DFT results

Q: What does r2SCAN give for monoclinic NaBaScSi₂O₇ in P2₁/m?
A: The electron DOS effective mass is 0.57 m₀, the N_C (300 K) is 1.1e+19 per cm³, the energy difference between the first and second conduction bands is 0.15 eV, the hole effective mass is 2.9 m₀, the m_h* (DOS) is 4.5 m₀ and the valence-band effective DOS at 300 K is 2.4e+20 per cm³.

Task: estimate the r2SCAN result for Mg6PdSn2 in P-62m.
Answer: bulk modulus K 52 GPa

Q: What does r2SCAN give for monoclinic LaYO₃ in P2₁/m?
A: The electron effective mass is 0.67 m₀.

Task: estimate the r2SCAN result for tetragonal FeNiP in P4/nmm.
Answer: V_zz(P) -3.26 ×10²¹ V/m² and η of the EFG at P 0.00